First-principles data

orthorhombic Zn2AuSbO6 [Pbam, no. 55] / r²SCAN+rVV10 / formation energy -1.27 eV/atom